Q: What does SevenNet-0 (machine-learned potential) give for delafossite ScCuO2 in R-3m (-2.4% uniaxial strain along [1-100], other dimensions held)?
A: The strain energy E<sub>s</sub> is 4.347 meV/atom and the uniaxial stress σ (positive in tension) is -4.569 GPa.

Q: What does PBEsol give for cubic CdO<sub>2</sub> in Pa-3 ((110) biaxial strain, ε = -1.2%)?
A: The strain energy E<sub>s</sub> is 1.762 meV/atom and the mean in-plane stress σ<sub>∥</sub> (positive = tensile) is -1.892 GPa.

Task: estimate the rVV10 result for SeS in P1 ((010) biaxial strain, ε = -1.5%) (remark: doubtful: it relaxed to a cell whose proportions differ from the given one's by over 8%).
Answer: strain energy E<sub>s</sub> 2.022 meV/atom and mean in-plane stress σ<sub>∥</sub> (positive = tensile) -0.852 GPa

Task: estimate the PBEsol result for SrTiSi<sub>2</sub>O<sub>7</sub> in Cmcm (+1.5% [001] uniaxial strain).
Answer: strain energy E<sub>s</sub> 2.105 meV/atom and uniaxial stress σ (positive in tension) 3.625 GPa

Q: What does PET-OMat-S (machine-learned potential) give for ordered Mg<sub>0.5</sub>Zn<sub>0.5</sub>S in R3m ((0001) plane strained biaxially by -4.5%, remaining dimensions unchanged)?
A: The strain energy E<sub>s</sub> is 42.99 meV/atom and the mean in-plane stress σ<sub>∥</sub> (positive = tensile) is -7.769 GPa.

Task: estimate the WC result for SnSi5 in I-4m2 (+3% uniaxial strain along [001]).
Answer: strain energy E<sub>s</sub> 6.402 meV/atom and uniaxial stress σ (positive in tension) 3.119 GPa

Task: estimate the SevenNet-l3i5 (machine-learned potential) result for PdMn<sub>7</sub> in Fm-3m ((001) biaxial strain, ε = -3%).
Answer: strain energy E<sub>s</sub> 16.23 meV/atom and mean in-plane stress σ<sub>∥</sub> (positive = tensile) -8.580 GPa

Task: estimate the CHGNet 0.3.0 (machine-learned potential) result for zircon-type YVO<sub>4</sub> ((001) biaxial strain, ε = -1.5%).
Answer: strain energy E<sub>s</sub> 3.845 meV/atom and mean in-plane stress σ<sub>∥</sub> (positive = tensile) -3.121 GPa